Simulation summary

[r2SCAN+rVV10] Gd2H2ICl3 (P3m1), 155Gd Mössbauer parameters: mean isomer shift δ with respect to a source in SmPd3 = 0.62 mm/s
[r2SCAN+rVV10] AlGeS (R-3m): single-crystal elastic constant C11 = 126 GPa, single-crystal elastic constant C12 = 36.7 GPa, single-crystal elastic constant C13 = 15.7 GPa, single-crystal elastic constant C33 = 44.1 GPa, single-crystal elastic constant C44 = 14.6 GPa, single-crystal elastic constant C14 = -2.0 GPa